FeNaH₃ in P6₃/mmc, (112̄0) face, slab thickness = 10.0 Å by TASK -> DOS within ~0.2 eV of EF 0.263 states/eV per atom, spin polarization near the Fermi level -62.46 %, largest on-site spin moment 2.381 μB